Simulation summary

K3WOS3Cl (Pca21) by r²SCAN+rVV10 => electron effective mass 1.90 electron masses
KMoO(PO4)Cl (P4/nmm) by r²SCAN+U => electron effective mass 10.00 electron masses
FeThBr6 (C2/c) by r²SCAN+U+rVV10 => electron effective mass 23.00 electron masses
FeVO3 (P21/c) by r²SCAN+U => electron effective mass 11.00 electron masses
TlMnAsI6 (P312) by r²SCAN+U+rVV10 => electron effective mass 0.73 electron masses
CsCe2CuSeS3 (Cmcm) by r²SCAN+rVV10 => electron effective mass 0.89 electron masses
Ag3BiSe3 (R3c) by r²SCAN+rVV10 => electron effective mass 0.40 electron masses
AuIrS2 (P63/mmc) by r2SCAN => electron effective mass 0.42 electron masses
CuGaI3Br (P1) by r²SCAN+rVV10 => electron effective mass 0.88 electron masses
Sb4O5F2 (P21/c) by r²SCAN+rVV10 => electron effective mass 2.30 electron masses
C3H7N2NaO5 (P212121) by r²SCAN+rVV10 => electron effective mass 5.70 electron masses
Ag2SnTe2Se (Cmc21) by r²SCAN+rVV10 => electron effective mass 0.07 electron masses
NaZnCrO4 (I-4) by r²SCAN+U => electron effective mass 5.10 electron masses
LaCuMnSe3 (P21/m) by r2SCAN => electron effective mass 0.64 electron masses
CsRbFe2Br8 (P-1) by r²SCAN+U+rVV10 => electron effective mass 33.00 electron masses
lutetium pyrosilicate (P21/c) by r2SCAN => electron effective mass 0.48 electron masses
BeSiO3 (Ibam) by r2SCAN => electron effective mass 0.52 electron masses
AgHg2O2(NO3) (Pnma) by r²SCAN+rVV10 => electron effective mass 0.62 electron masses
AgGaCl5 (C2/c) by r²SCAN+rVV10 => electron effective mass 2.60 electron masses
CsNaIn2I4 (P2/m) by r²SCAN+rVV10 => electron effective mass 0.47 electron masses
Mo2SeS3 (P-6m2) by r²SCAN+rVV10 => electron effective mass 0.68 electron masses
BaMoON2 (C2221) by r2SCAN => electron effective mass 0.99 electron masses
ZrPtGe (F-43m) by r2SCAN => electron effective mass 1.10 electron masses
Tl2Cr2GeSe6 (C2/m) by r²SCAN+rVV10 => electron effective mass 1.40 electron masses